DFT results

| compound | space group | system | method | remark | electron affinity [eV] | expt. |
|---|---|---|---|---|---|---|
| (010)-oriented monoclinic zirconium oxide surface | - | slab thickness = 7.9 Å | LDA | - | 1.87 | ZrO2 (phase not stated): electron affinity 2.07 eV |
| monoclinic BiSb$_3$S$_3$Te$_3$ | Cm | isolated sheet, 2L | HSE06@PBE | doubtful | 4.69 | - |
| orthorhombic titania (TiO$_2$) | Pnma | (001) surface, slab thickness = 9.1 Å | PBE | - | 4.09 | TiO2 (rutile, P42/mnm): electron affinity 4 eV |
| rhombohedral antimony tritelluride (Sb$_2$Te$_3$) | R$\bar{3}$m | isolated sheet, 3L | PBE+D3(BJ) | - | 4.27 | - |